Crystal, Symmetry, Theory, Small-sphere absorption in water over the 400–700 nm range [μm²/μm³], Small-sphere absorption in water over the 700–1350 nm range [μm²/μm³]
ScRhCuSi₂, #119, r2SCAN, 21, 6.1